First-principles data

With PBEsol on HSE06 geometries, we obtain for the boron–silicon complex (BAl–SiAl) in aluminum nitride (charge 0, spin 1/2, about C1 symmetry, nucleus: Al with 4 N at 1.88 to 1.95 Å, 3.21 Å from the atom with the most spin) (remark: the isotropic part lacks core polarization) an isotropic ²⁷Al hyperfine coupling a of 102 MHz and an axial ²⁷Al hyperfine coupling b (A∥ = a + 2b) of 2.86 MHz. Calculations on Ga on Al's site next to Mg on Al's site in alpha-Al2O3 [R-3c] (charge +1, spin 1, about C1 symmetry, nucleus: Al with 6 O at 1.82 to 1.99 Å, 6.59 Å from the atom with the most spin) with r²SCAN on HSE06 geometries (remark: the isotropic part lacks core polarization) yield an isotropic ²⁷Al hyperfine coupling a of -9.74 MHz and an axial ²⁷Al hyperfine coupling b (A∥ = a + 2b) of 0.27 MHz.